{"compound": "TlZrSe2", "space_group": "P-3m1", "method": "r2SCAN+rVV10", "V/N [Å³ per atom]": 25.5}
{"compound": "Nd3BiO4Cl4", "space_group": "Pmm2", "method": "r²SCAN", "formation energy from the elements [eV atom⁻¹]": -2.92}